Q: What does DFT (PBEsol) give for α-Fe (+4.5% biaxial strain in the (111) plane, other dimensions held) (remark: doubtful)?
A: The spin polarization near the Fermi level is 33.99 % and the E(ε) − E(0) is 58.26 meV per atom.